formula  system  theory  remark  result
reaction Ru(CO)4* + O* → Ru(CO)3* + CO2* on the Ru(0001) surface  -  rev-vdW-DF2  this method puts whole depositions too far uphill  ΔrE for separately adsorbed species 0.90 eV
bare Mo(110) surface  reaction MoO2Cl2 → MoOCl2* + O* at a full inhibitor layer of pivalic acid (bound by tBuCOOH → C5H9O* + O* + ½ H2; 2.6 per nm²), in-plane cell area 1.54 nm²  rev-vdW-DF2//r2SCAN+rVV10  not checked against measurements; the inhibitors move aside, over an unknown barrier  energy change of reaction from isolated reactants to adsorbed products -2.11 eV
OH-terminated amorphous SiO2 (4.1 OH nm⁻²)  reaction C6H4N3* + H2O → benzotriazole + OH* at a full inhibitor layer of benzotriazole (bound by benzotriazole + OH* → C6H4N3* + H2O; 2.1 per nm²), in-plane cell area 1.45 nm²  ωB97M-V//r2SCAN+rVV10  r2SCAN+rVV10 missed its lab check on layers' densities and losses; one patch of a glass that a learned potential made; the slab has a lower form  energy change of reaction from isolated reactants to adsorbed products -1.03 eV; reaction energy to the fully separated products, referenced to the separated reactants -0.21 eV; ΔE_des (gaseous product) 0.82 eV
reaction SiICH2CHCH2* → CH2CHCH2* + SiI* on Si-terminated MnP-type RhSi(011) (axes b < a < c)  -  r2SCAN+rVV10//rev-vdW-DF2  not checked against measurements  ΔrE for separately adsorbed species 0.33 eV